Computed values

Calculations on Au4Mn (I4/m, tetragonal) with r²SCAN yield a net magnetic moment μ of 0.87 μB per atom. As measured, it has a saturation moment per atom of 0.83 μB (Ni4Mo type, extrapolated to 0 K). Calculations on PtRb6Sn (Amm2, orthorhombic) with r²SCAN yield a net magnetic moment μ of 0.06 μB per atom.